Calculated properties

isolated neutral Li–Co diatomic system, ΔE = E_pair − ΣE_atom, lowest electronic state identified
functional: scalar-relativistic ωB97M-V
remark: not checked against measurements
interaction energy at a separation of 0.7 Å: 60.00 eV
interaction energy at a separation of 0.8 Å: 35.02 eV
interaction energy at a separation of 0.9 Å: 20.89 eV
interaction energy at a separation of 1 Å: 12.94 eV
interaction energy at a separation of 1.1 Å: 8.119 eV
interaction energy at a separation of 1.2 Å: 5.271 eV